DFT results

a-SiO2 (4.1 OH/nm²), Si atom (in a molecule with no bond to the surface; bonded to 3 O and C) of intact adsorbed Si(nPr)(OMe)3, adsorbed at an areal density of 0.69/nm² by r²SCAN on r²SCAN+rVV10 geometries (remark: one small patch, and a learned potential made the glass; the surface is metastable, as it has a lower form) -> ground-state partial charge on Si from Bader analysis 3.08 e, atoms-in-molecules (AIM) charge on Si with the core vacancy present and its charge counted 2.89 e, increase in the adsorbate's Bader electron population with the core hole (an overestimate of the charge transfer) 0.07
bare Si(100) p(2×2) surface with tilted dimers, Si atom (in C6H15O3Si; bonded to H and 3 O) of reacted Si(OEt)4 (split into C6H15O3Si (on Si) and C2H5O (on Si)), adsorbed at an areal density of 0.85/nm² by r²SCAN on r²SCAN+rVV10 geometries (remark: other products may be lower) -> ground-state partial charge on Si from Bader analysis 3.04 e, atoms-in-molecules (AIM) charge on Si with the core vacancy present and its charge counted 2.91 e, increase in the adsorbate's Bader electron population with the core hole (an overestimate of the charge transfer) 0.24
beta-silicon nitride [P63/m, hexagonal], O–Si complex (O_i–Si_N), charge -3, on the N site with 3 Si at 1.73 to 1.74 Å, atom: Si with 4 Si at 2.22 to 2.48 Å, 1 O at 2.70 Å and 3 N at 2.78 to 2.88 Å, part of the defect by r2SCAN meta-GGA -> ground-state q_Bader(Si) -0.05 e, change in Si Bader charge relative to the perfect crystal -3.13 e